Computed values

* gaseous SiEt(OMe)2⁻, singlet, anion of: ethyldimethoxosilicon: ωB97X-D3(BJ) Si-C distance (center to ligand) 1.947 Å, Si-O distance (center to ligand) 1.748 Å, smallest C-Si-O angle 93 degrees, largest C-Si-O angle 100 degrees, O-Si-O angle 100 degrees
* second intermediate in the aqueous cleavage of the Si-C bond of Si(OSiH3)2(OH)-CH3 (a cluster model of a low-k organosilicate) by acid hydrolysis with H3O⁺, 3 further explicit waters, etchant at 1 mol/L, dissociative path; at this point: with the bond whole: B3LYP-D4/C-PCM Si-C distance (bond to the leaving group) 2.371 Å
* second transition state in the aqueous cleavage of the Si-C bond of SiF3-CH3 (a cluster model of a low-k organosilicate) by acid hydrolysis with H3O⁺, 1 further explicit water, etchant at 1 mol/L, associative path; at this point: Si-O forms, Si-C breaks and H transfer: B3LYP-D4/C-PCM Si-C distance (bond to the leaving group) 2.002 Å, magnitude of the imaginary frequency 1044 cm-1, Si-O distance (forming bond) 2.896 Å, angle between the forming bond and the bond to the leaving group 62 degrees
* transition state for the gas-phase ligand-exchange reaction Rh(CH2CHCH2)(CO)2 + Si2H6 → RhH(CO)2 + CH2CHCH2SiH2SiH3, singlet channel, step 2 out of 2: ωB97X-D3(BJ) Si-C distance (bond that the reaction forms) 2.09 Å, Si-C Mayer bond order (bond that the reaction forms) 0.77
* gaseous SiEtCl2, name: dichloro(ethyl)silicon: ωB97X-D3(BJ) Si-C distance (center to ligand) 1.873 Å, Si-Cl distance (center to ligand) 2.058 Å, C-Si-Cl angle 109 degrees, Cl-Si-Cl angle 108 degrees
* gaseous SiEt4, name: tetraethylsilane: ωB97X-D3(BJ) Si-C distance (center to ligand) 1.881 Å, smallest C-Si-C angle 108 degrees, largest C-Si-C angle 110 degrees
* the second transition state in the aqueous cleavage of the Si-C bond of Si(OH)3-CH2SiH3 (a cluster model of SiC or SiCO) by HF, 2 further explicit waters, etchant at 1 mol/L, dissociative path; at this point: Si-F forms and 2 H transfers: B3LYP-D4/C-PCM Si-C distance (bond to the leaving group) 3.751 Å, magnitude of the imaginary frequency 112 cm-1, Si-F distance (forming bond) 2.703 Å, angle between the forming bond and the bond to the leaving group 139 degrees
* gaseous SiMe2I2⁻, doublet, anion of: diiododimethylsilane: ωB97X-D3(BJ) Si-C distance (center to ligand) 1.895 Å, Si-I distance (center to ligand) 2.700 Å, C-Si-C angle 106 degrees, C-Si-I angle 98 degrees, I-Si-I angle 154 degrees
* second transition state in the aqueous cleavage of the Si-C bond of Si(OH)3-CH2SiH3 (a cluster model of SiC or SiCO) by acid hydrolysis with H3O⁺, 6 further explicit waters, etchant at 1 mol/L, direct path with no adduct; at this point: Si-O forms and Si-C breaks: B3LYP-D4/C-PCM Si-C distance (bond to the leaving group) 2.284 Å, magnitude of the imaginary frequency 114 cm-1, Si-O distance (forming bond) 3.096 Å, angle between the forming bond and the bond to the leaving group 178 degrees
* gaseous [SiMe2]2: PBE0-D3(BJ) Si-C distance (centre to ligand) 1.875 Å, intrinsic atomic orbital charge on the central Si 0.49 e, Bader charge on the central Si 1.91 e, distance between the two central atoms 2.141 Å
* intermediate in the aqueous oxidation of the Si-C bond of Si(OH)3-CH3 (a cluster model of a low-k organosilicate) by H2O2, 3 further explicit waters, etchant at 1 mol/L, multistep oxidation; at this point: adduct: B3LYP-D4/C-PCM Si-C distance (bond to the leaving group) 1.879 Å
* second transition state in the aqueous cleavage of the Si-C bond of Si(OH)3-CH3 (a cluster model of a low-k organosilicate) by OH⁻, 3 further explicit waters, etchant at 1 mol/L, associative path; at this point: Si-C breaks and H transfer: B3LYP-D4/C-PCM Si-C distance (bond to the leaving group) 2.770 Å, magnitude of the imaginary frequency 324 cm-1
* product complex for the gas-phase ligand-exchange reaction In(CH3)3 + SiH2Cl2 → In(CH3)2Cl + SiH2ClCH3, S = 0: ωB97X-D3(BJ) Si-C distance (bond that the reaction forms) 1.85 Å, Si-C Mayer bond order (bond that the reaction forms) 1.15
* second transition state in the aqueous cleavage of the Si-C bond of Si(OH)3-CH3 (a cluster model of a low-k organosilicate) by water, 3 further explicit waters, in pure water, associative path; at this point: Si-C breaks and H transfer: B3LYP-D4/C-PCM Si-C distance (bond to the leaving group) 2.107 Å, magnitude of the imaginary frequency 1314 cm-1
* the first intermediate in the aqueous cleavage of the Si-C bond of SiF-CH2 at a corner of the cage Si4(CH2)6, whose other corners bear H (a cluster model of SiC) by water, 3 further explicit waters, in pure water, associative path; at this point: adduct: B3LYP-D4/C-PCM Si-C distance (bond to the leaving group) 1.954 Å, Si-O distance (new bond) 1.822 Å, angle between the new bond and the bond to the leaving group 88 degrees
* the second transition state in the aqueous cleavage of the Si-C bond of SiF3-CH3 (a cluster model of a low-k organosilicate) by OH⁻ with N(CH3)4⁺, 3 further explicit waters, etchant at 1 mol/L, its parts already together, associative path; at this point: Si-O forms, Si-C breaks and H transfer: B3LYP-D4/C-PCM Si-C distance (bond to the leaving group) 2.170 Å, magnitude of the imaginary frequency 1467 cm-1, Si-O distance (forming bond) 1.891 Å, angle between the forming bond and the bond to the leaving group 78 degrees
* the gas-phase reaction MoO2Br2 + Si(CH3)(OSiH3)3 → MoO(OSi(OSiH3)3)(CH3)Br2, second reactant: a molecular model of a methyl; surface modeled: a low-k organosilicate: ωB97X-D3(BJ) Si-C distance (broken bond, in the product) 4.39 Å, Si-C Mayer bond order (broken bond, in the product) 0.00, Mo-C distance (new bond in the product) 2.16 Å, Mo-C Mayer bond order (new bond in the product) 1.07, Si-O distance (new bond in the product) 1.66 Å, Si-O Mayer bond order (new bond in the product) 1.03
* transition state for the gas-phase silylation reaction Si(CH3)4 + Si2H6 → CH3Si(CH3)2SiH3 + SiH3CH3, S = 0 pathway: ωB97X-D3(BJ) Si-C distance (breaking bond) 2.15 Å, Si-C Mayer bond order (breaking bond) 0.54, Si-Si distance (breaking bond) 2.59 Å, Si-Si Mayer bond order (breaking bond) 0.55, Si-Si distance (forming bond) 2.79 Å, Si-Si Mayer bond order (forming bond) 0.38
* gaseous SiEt(OMe)2⁺, singlet, cation of: ethyldimethoxosilicon: ωB97X-D3(BJ) Si-C distance (center to ligand) 1.823 Å, Si-O distance (center to ligand) 1.565 Å, smallest C-Si-O angle 118 degrees, largest C-Si-O angle 119 degrees, O-Si-O angle 123 degrees
* intermediate in the aqueous cleavage of the Si-C bond of SiF-CH2 at a corner of the cage Si4(CH2)6, whose other corners bear H (a cluster model of SiC) by HF, 3 further explicit waters, etchant at 1 mol/L, associative path; at this point: adduct: B3LYP-D4/C-PCM Si-C distance (bond to the leaving group) 1.977 Å
* second transition state in the aqueous cleavage of the Si-C bond of Si(CH2SiH3)(OH)2-CH2SiH3 (a cluster model of SiC or SiCO) by OH⁻, 3 further explicit waters, etchant at 1 mol/L, associative path; at this point: Si-C breaks and H transfer: B3LYP-D4/C-PCM Si-C distance (bond to the leaving group) 2.734 Å, magnitude of the imaginary frequency 221 cm-1
* gaseous SiMe2(nPr)⁻, singlet, anion of: dimethyl(propyl)silicon: ωB97X-D3(BJ) Si-C distance (center to ligand) 1.951 Å, smallest C-Si-C angle 97 degrees, largest C-Si-C angle 98 degrees
* gaseous SiMeBr, name: bromo(methyl)silicon: ωB97X-D3(BJ) Si-C distance 1.885 Å, Si-Br distance 2.253 Å, Br-Si-C angle 98 degrees
* the intermediate in the aqueous cleavage of the Si-C bond of SiF3-CH3 (a cluster model of a low-k organosilicate) by HF, 4 further explicit waters, etchant at 1 mol/L, associative path; at this point: adduct: B3LYP-D4/C-PCM Si-C distance (bond to the leaving group) 1.857 Å